Within PET-OMat-S (machine-learned potential), BaPt4In [F-43m, #216] is found to have a compression modulus of 119 GPa.